- GeOSc [No. 129], (100) facet, 5.5 Å thick layer: HSE06 (remark: doubtful: it includes the strain energy of another functional's geometry) surface energy σ 1.11 J m⁻²
- IrO$_4$Ti [No. 109], (110) facet, 4.6 Å thick layer: r2SCAN surface energy σ 1.57 J m⁻²
- Nb4Mo [I4/m], (110) surface, 5.1 Å film: HSE06 (remark: doubtful: it includes the strain energy of another functional's geometry) surface energy σ 2.70 J m⁻²
- SrCa2Te3 [Immm], (010) surface, 16.1 Å film: SCAN+rVV10 (remark: doubtful: it includes the strain energy of another functional's geometry) surface energy σ 0.42 J m⁻²